DFT results

formula & space group & case & theory & remark & result \\
\hline
monoclinic K$_{3}$TaSe$_{3}$S & Cm & - & DFT-HSE06 & - & calculated band gap 3.35 eV \\
wurtzite-stannite MgCu$_{2}$SiSe$_{4}$ & - & under uniaxial strain of +2.4% in the [010] direction & DFT-PBEsol & doubtful & static permittivity 10.4 \\